First-principles data

SrCrSb [P4/nmm]
functional: hybrid DFT (HSE06)
volume: 27.9 A^3/atom

LaMnZn [P4/nmm]
functional: DFT (r2SCAN)
D_calc: 6.11 g/cm3
atomisation energy per atom: 3.03 eV/atom
DOS(E_F): 0.494 per eV per atom

CaCuO₂ [P4/mmm], u: 12.0, double counting: fixed, kelvin: 600
functional: PBEsol+DMFT at 600 K with U = 12 eV and a fixed double counting
smaller of the magnetic-ion shares of the valence and conduction band edge states in DMFT, taken as 0 when no gap exists or a wide band sets it: 0.0 %

ordered CsGe₀.₅Si₀.₅ [C2/c]
functional: mBJ
calculated TB-mBJ direct–fundamental bandgap difference ΔE_g: 0.02 eV

LaIr2B2 [Fddd]
functional: DFT (r2SCAN)
N_B,p(E_F): 0.070 per eV per atom of any kind

Fe3V5O12 [R3]
functional: r2SCAN+U
largest atomic magnetic moment: 3.87 μ_B
net magnetization: 0.29 T
ferromagnetic stabilization energy relative to the lowest competing magnetic order: -150 meV per magnetic atom

titanite (CaTiSiO₅) [C2/c]
functional: hybrid DFT (HSE06)
calculated E_g^dir: 4.78 eV

LiBPO₄F [P2₁], compare: mixture
functional: DFT-PBE
V_atom (PBE): 12.06 A^3/atom
PBE formation energy: -2.441 eV/atom

CeCoC₂ [Cc]
functional: DFT (r2SCAN)
formation energy: -0.33 eV/atom

LiScC [Pnma]
functional: hybrid DFT (HSE06)
magnetic moment per atom: 0.00 μ_B/atom

MgI₂ [Pbcn]
functional: r2SCAN+rVV10
D_calc: 4.61 g/cm3
decomposition energy ΔE_d (compound minus competing phases): 70 meV atom⁻¹
atomisation energy per atom: 2.73 eV/atom
measured: MgI2 (P-3m1): density 4.43 g/cm³ (298 K), cohesive energy 2.52 eV per atom (heats of formation)

Mn₄RuCu [P4/nmm]
functional: DFT (r2SCAN)
formation energy: -0.12 eV/atom

Li2SrCaP2 [P-3m1]
functional: hybrid DFT (HSE06)
calculated band gap: 1.89 eV

Ar₂K₂PtS₂ [Cmmm]
functional: DFT (r2SCAN)
D_calc: 3.36 g/cm3
decomposition energy ΔE_d (compound minus competing phases): 210 meV atom⁻¹
atomisation energy per atom: 2.50 eV/atom

double perovskite Cs₂KBiF₆
functional: DFT (r2SCAN)
D_calc: 4.73 g/cm3
decomposition energy ΔE_d (compound minus competing phases): 5 meV atom⁻¹
atomisation energy per atom: 3.83 eV/atom

Rb₂YbZnF₆ [Fm3̄m]
functional: DFT (r2SCAN)
D_calc: 5.40 g/cm3
decomposition energy ΔE_d (compound minus competing phases): 63 meV atom⁻¹
atomisation energy per atom: 4.23 eV/atom

Mg4NiS5 [R-3m]
functional: DFT (r2SCAN)
calculated band gap: 1.24 eV

Sc4Ir7Si6 [Im-3m], compare: elements
functional: DFT-PBEsol
band gap calculated with the PBEsol functional: 0.00 eV

LiAl(SO₄)₂ [P4̄], gap: HSE06, wavelength: 589, thickness: 500
functional: r2SCAN with independent particles and HSE06's gap, at 589 nm
refractive index at 589 nm (for photon energies below the direct gap): 1.48
birefringence at 589 nm (if below the direct band gap): 0.010

Ho₂LuScO₆ [C2/m]
functional: the learned potential PET-OMat, at its own relaxed structure and not DFT's
volume V after geometry optimisation with a machine-learned force field: 12.51 A^3/atom
MLIP formation energy (MLIP-relaxed structures): -3.529 eV/atom
ML-potential decomposition energy (negative if stable, all structures relaxed with the same potential): 96 meV atom⁻¹

Na₂Pd₃S₄ [Immm]
functional: DFT (r2SCAN)
formation energy: -0.69 eV/atom

Na₃Co₂O₅ [P1̄]
functional: r2SCAN+U
largest atomic magnetic moment: 0.77 μ_B
ferromagnetic stabilization energy relative to the lowest competing magnetic order: -1 meV per magnetic atom

Ba₂VO₄ [P2₁/c]
functional: r2SCAN+U
D_calc: 5.33 g/cm3
decomposition energy ΔE_d (compound minus competing phases): -8 meV atom⁻¹

(H3O)Br·H2O [Pmc21]
functional: r2SCAN+rVV10
D_calc: 2.22 g/cm3
decomposition energy ΔE_d (compound minus competing phases): 15 meV atom⁻¹
atomisation energy per atom: 3.27 eV/atom
measured: HBr(H2O)2 (solid, P21/c): density 2.11 g/cm³ (258 K)

Cr₂TiO₅ [C2/c]
functional: r2SCAN+U
volume: 10.2 A^3/atom

TaF₅ [I4/mmm]
functional: r2SCAN+rVV10
D_calc: 5.16 g/cm3
atomisation energy per atom: 5.51 eV/atom
measured: TaF5 (monoclinic, C2/m): density 5.19 g/cm³ (calculated from X-ray cell)

K₃Na₂Se₄I [R3m]
functional: r2SCAN+rVV10
magnetic moment per atom: 0.00 μ_B/atom

LiHoO2 [R-3m]
functional: hybrid DFT (HSE06)
remark: 4f levels left out
calculated band gap: 6.12 eV

Pr₂AlRhO₆ [R3̄]
functional: DFT (r2SCAN)
bulk modulus: 202 GPa

Fe₃AlO₆ [Pna2₁]
functional: hybrid DFT (HSE06)
formation energy: -2.08 eV/atom

NaVS2 [Cm]
functional: r2SCAN+rVV10
largest atomic magnetic moment: 1.77 μ_B
net magnetization: 0.33 T
ferromagnetic stabilization energy relative to the lowest competing magnetic order: 1 meV per magnetic atom

Cd₂CoFeO₆ [P2₁/c]
functional: r2SCAN+U
calculated E_g^dir: 0.22 eV